DFT results

When Cu2HgTiSSe3 (Cm) (applied [001]–[010] shear of +1.5%) is calculated with DFT-PBEsol, the frequency of the lowest Γ-point optical mode (negative values denote imaginary frequencies) is 33.25 cm-1.
We ran DFT-PBEsol on the gallium aluminum nitride GaAlN2 (P3m1) (at 3 GPa) and found that its frequency of the lowest Γ-point optical mode (negative values denote imaginary frequencies) is 179.9 cm-1, its orientation-averaged phonon thermal conductivity at 300 K is 182.8 W m-1 K-1, its κph(300 K) perpendicular to the c axis is 210.5 W m-1 K-1 and its average lattice thermal conductivity of the isotopically pure crystal at 300 K is 198.0 W m-1 K-1.
When the cesium actinium fluoride CsAcF4 (P4/mmm) (+2% [001] uniaxial strain) is calculated with DFT-r2SCAN (remark: without LO-TO splitting), the highest Γ-point phonon frequency is 345 cm-1.
When the lead mercury selenide Pb5HgSe6 (C2/m) is calculated with DFT-r2SCAN, the enthalpy of formation is -0.6 eV atom⁻¹.
We ran DFT-r2SCAN on W2CuNi (P4/mmm) and found that its ρλ figure of merit for basal-plane transport is 6.909 10⁻¹⁶ Ω m² and its c-axis resistivity scaling figure of merit (ρ0λ) is 11.16 10⁻¹⁶ Ω m².
We ran r2SCAN+rVV10 on V6ZnAu (Pm-3) and found that its DOS within ~0.2 eV of EF is 1.118 states/eV per atom, its spin polarization around the Fermi energy is 28.89 % and its maximum spin magnetic moment on a single atom is 0.424 μB.
We ran DFT-r2SCAN on the lanthanum manganese cobalt silicide La2MnCoSi6 (Amm2) ((001)-plane biaxial strain: -1.5%) and found that its distance from Si to its farthest first-shell neighbor is 2.292 angstrom and its perpendicular strain ε⊥ along the (001) normal is 1.048 %.
When B2 TiRu (applied [001]–[110] shear of +4.5%) is calculated with vdW-DF2, the frequency of the lowest Γ-point optical mode (negative values denote imaginary frequencies) is 188.1 cm-1.